WTaO₅ [P-1, No. 2] by r²SCAN+U -> D_calc 8.81 g/cm3, signed distance to the hull of all other phases (positive above) 44 meV per atom
BiLa₂O₅ [P2₁/c, No. 14] by r²SCAN -> ΔE_f -2.7 eV/atom
Ti₂HfN₂ [Immm, No. 71] by r²SCAN+DMFT at 600 K with no U on the anions -> DMFT optical spectral weight below 0.5 eV relative to band theory 97 %, daylight transmittance at a film thickness of 10 nm from dynamical mean-field theory 23.6 %, DMFT solar absorptance of a flat metal surface 46 %, DMFT absorption coefficient at 633 nm 58.6 per μm, reflectance at a wavelength of 633 nm from dynamical mean-field theory 52 %, PM-phase bandgap E_g in the DMFT calculation of optical spectra 0.0 eV
SrCuSbOSe2 [P21/m] by r²SCAN+rVV10 with the gap of HSE06, with independent particles -> thin-film extinction coefficient (k) at λ = 193 nm 1.97, film n at 193 nm 1.80
silver aluminum telluride (AgAlTe₂) [P-4m2, No. 115] by r²SCAN -> total magnetic moment per atom 0.0 μB per atom
spinel cobalt rhodite by r²SCAN+U -> theoretical minimum direct band gap 1.28 eV
Zn₂Si₂SbAs₃ [C2, No. 5] by AMSET (on HSE06's bands) -> μ_e in the photodiode 1503.6 cm2/V·s, μ_p in the photodiode 609.8 cm2/V·s
ordered Mg₀.₈Hg₀.₂S [R3m, No. 160] by HSE -> lattice thermal conductivity along the most conductive direction at 300 K from the Boltzmann transport equation with HSE06 11.02 W m-1 K-1